## orthorhombic Al2NP in #31, -1% biaxial strain in the (001) plane
TASK results
calculated band gap: 1.2 eV

## Au3Sn in P63/mmc
DFT-PBEsol results
calculated band gap: 0.0 eV

## orthorhombic Ag3Al in #25, on the lattice of Ag3In
optB88-vdW results
remark: doubtful: it relaxed to a cell whose proportions differ from the given one's by over 8%
calculated band gap: 0.0 eV

## tetragonal SrPt2B2C in #139
WC results
calculated band gap: 0.0 eV